Calculated properties

## PbCO2Cl (space group C2/m, #12), +1% biaxial strain parallel to (010)
vdW-DF-C09 results
atomic volume: 16.3 Å3/atom

## Ni2Nb (space group Fd-3m, #227)
DFT (PBEsol) results
atomic volume: 12.5 Å3/atom

## BaPdAgGa (space group R3m)
HSE12s results
theoretical E_gap: 0.00 eV

## Mo2LaB2N (space group I4/mmm, #139)
r2SCAN meta-GGA results
DOS within ~0.2 eV of E_F: 0.317 states/eV per atom
Drude ħω_p (rms average over x, y and z): 5.316 eV
intraband plasma energy for polarisation parallel to the basal plane: 5.492 eV
bare c-axis plasma frequency ω_p,c: 4.946 eV
⟨ρλ⟩ (orientational average): 12.25 10⁻¹⁶ Ω m²
ρ_0λ within the basal plane: 12.21 10⁻¹⁶ Ω m²